When a substitutional Ag impurity at the Si site in titanium orthosilicate (Cmmm) (1 of 4 replaced) is calculated with r2SCANh (remark: doubtful), the net magnetic moment of the simulation cell (spin only) is 0.000 Bohr magnetons and the highest spin moment of any atom is 0.000 Bohr magnetons.
When a substitutional N impurity at the O site (site 1 of 4) in Sr3Ti2SnO9 (P4/mmm) (1 of 18 replaced) is calculated with PBE, the net magnetic moment of the simulation cell (spin only) is 1 Bohr magnetons and the highest spin moment of any atom is 0.479 Bohr magnetons.
When a substitutional P impurity at the O site in Sr2TiGeO6 (Fm-3m) (1 of 24 replaced) is calculated with PBEsol, the net magnetic moment of the simulation cell (spin only) is 1 Bohr magnetons and the highest spin moment of any atom is 0.250 Bohr magnetons.
We ran r²SCAN on a substitutional Sr impurity at the La site in t-lanthanum niobate (1 of 4 replaced) and found that its net magnetic moment of the simulation cell (spin only) is 1 Bohr magnetons and its highest spin moment of any atom is 0.080 Bohr magnetons.